Simulation summary

transition-state theory on r²SCAN+rVV10 predicts that the reaction Hf(NMe2)4 → C8H23HfN4* + H* (by C-H scission; Hf(NMe2)4 = tetrakis(dimethylamido)hafnium) at a full inhibitor layer of aniline (bound by aniline → C6H6N* + ½ H2; 2.7 per nm²), less one molecule per cell, on bare W(110) (1.48 nm² cell, gas at 10 Pa) (remark: not checked against measurements; with estimated vibrations) has a log10 of the prefactor of the reaction from the adsorbed state in s⁻¹ (250 °C) of 8.5 and a log10 of the rate constant of the reaction from the adsorbed state in s⁻¹ (250 °C) of 3.9.
transition-state theory on rev-vdW-DF2//r²SCAN+rVV10 gives the reaction O-H* + Hf(MeCp)2Me(OMe) → O-Hf(MeCp)2Me* + MeOH (Hf(MeCp)2Me(OMe) = methoxo(methyl)bis(methylcyclopentadienyl)hafnium) at a full inhibitor layer of ethanol (bound by EtOH + OH* → C2H5O* + H2O; 5.9 per nm²) on amorphous HfO2 film surface with an areal OH density of 6.7/nm² (1.19 nm² supercell, gas pressure 10 Pa) (remark: not checked against measurements; a surface atom is drawn up, over an unknown barrier; one patch of a glass that a learned potential made; the separated products may be too high; with estimated vibrations) a Arrhenius activation energy of desorption of the gaseous product (250 °C) of 0.30 eV and a log10 of the rate constant of desorption of the gaseous product in s⁻¹ (250 °C) of 12.8.
transition-state theory on r²SCAN+rVV10 predicts that the reaction Ru(PhEt)(Et-chd) → C16H21Ru* + H* (by C-H scission; Ru(PhEt)(Et-chd) = (1-ethyl-1,4-cyclohexadiene)(ethylbenzene)ruthenium) on a-WO3 surface (4.1 OH nm⁻²) representing the native oxide of tungsten (1.46 nm² supercell, gas pressure 10 Pa) (remark: this method missed its lab check on sticking probabilities; a lower path may exist; an electron probably moves on adsorption; crowded by its periodic images; one patch of a glass that a learned potential made; the adsorbed molecule is an ion; the path runs on past a lower product; the path was followed in a higher electronic state; the product can fall back, so it assumes a further step that takes 1 s; with estimated vibrations) has a log10 of the net rate per site in s⁻¹, ignoring competing reactions (150 °C) of -16.2, a log10 of the net rate per site in s⁻¹, ignoring competing reactions (250 °C) of -15.8, a log10 of the net rate per site in s⁻¹, ignoring competing reactions (350 °C) of -15.6 and a log10 of the net rate per site in s⁻¹, ignoring competing reactions (450 °C) of -15.5.
transition-state theory on optB88-vdW//r²SCAN+rVV10 gives the reaction O-H* + Ru(EtCp)2 → O-Ru(EtCp)* + EtCpH (Ru(EtCp)2 = bis(ethylcyclopentadienyl)ruthenium) at a full inhibitor layer of (dimethylamino)dimethyl(3,3,3-trifluoropropyl)silane (bound by SiMe2(C2H4CF3)(NMe2) + H* → SiC5H10F3* + C2H7N; 2.1 per nm²) on amorphous SiO2 film surface with an areal OH density of 4.1/nm² (1.45 nm² supercell, gas pressure 10 Pa) (remark: not checked against measurements; one patch of a glass that a learned potential made; the separated products may be too high; the slab has a lower form; with estimated vibrations) a Arrhenius activation energy of desorption of the gaseous product (250 °C) of 0.98 eV and a log10 of the rate constant of desorption of the gaseous product in s⁻¹ (250 °C) of 11.1.
rev-vdW-DF2//r²SCAN+rVV10 predicts that MoCl5 adsorbed on TiN(111) surface with 1 ML of F at the lattice positions of the next N layer (slab cell with a surface area of 0.93 nm²) (remark: not checked against measurements) has a molecular adsorption energy (negative if bound) of -0.56 eV.
transition-state theory on optB88-vdW//r²SCAN+rVV10 gives (2,4-dimethylpentadienyl)(ethylcyclopentadienyl)ruthenium adsorbed on a full inhibitor layer of aniline (bound by aniline → C6H6N* + ½ H2; 5.4 per nm²), less one molecule per cell, on bare Cu(111) (1.48 nm² cell) (remark: not checked against measurements; with estimated vibrations) a log10 of the rate constant of molecular desorption in s⁻¹ (150 °C) of 10.6 and a log10 of the rate constant of molecular desorption in s⁻¹ (250 °C) of 12.2.
transition-state theory on optB88-vdW//r²SCAN+rVV10 gives the reaction Si-H* + Hf(MeCp)2Me(OMe) → Si-OMe* + HfH(MeCp)2Me (Hf(MeCp)2Me(OMe) = methoxo(methyl)bis(methylcyclopentadienyl)hafnium) on H-capped silicon (100)-(2×1) surface, one H on each atom of the dimers (1.18 nm² supercell, gas pressure 10 Pa) (remark: r2SCAN+rVV10 missed its lab check on sticking probabilities; a higher saddle may lie on the way; an unconfirmed saddle; from a constrained structure, not a true saddle) a log10 of the rate constant of the reaction from the adsorbed state in s⁻¹ (250 °C) of -3.4.
transition-state theory on r²SCAN+rVV10 gives the reaction RuCp2 → Ru(C5H5)* + C5H5* (RuCp2 = bis(cyclopentadienyl)ruthenium) on bare NiSi(010) surface, indexed in Pnma with b as the shortest axis (1.13 nm² supercell, gas pressure 10 Pa) (remark: this method missed its lab check on sticking probabilities; a higher saddle may lie on the way; a structure isn't fully relaxed; crowded by its periodic images; the adsorbed molecule has a nearly broken bond; the path was followed in a higher electronic state; the slab has a lower form) a log10 of the net rate per site in s⁻¹, ignoring competing reactions (150 °C) of -4.7, a log10 of the net rate per site in s⁻¹, ignoring competing reactions (250 °C) of -1.4, a log10 of the net rate per site in s⁻¹, ignoring competing reactions (350 °C) of 0.8 and a log10 of the net rate per site in s⁻¹, ignoring competing reactions (450 °C) of 2.3.